Task: estimate the r2SCAN+U result for USiO4 (uranium(IV) silicate) [No. 141] (remark: without scattering by spins).
Answer: κ_ph,a (600 K, r2SCAN+U BTE) 6.56 W/mK, lattice contribution to the thermal conductivity along b at 600 K (Peierls–Boltzmann equation, r2SCAN with a Hubbard U correction) 6.56 W/mK, c-axis lattice thermal conductivity at 600 K from the Boltzmann transport equation with r2SCAN+U 7.88 W/mK, phonon thermal conductivity κ_ph in the direction where it is highest, from the Boltzmann equation with r2SCAN+U at 600 K 7.88 W/mK and κ_l,avg (600 K, isotopically pure, BTE, r²SCAN+U) 7.01 W/mK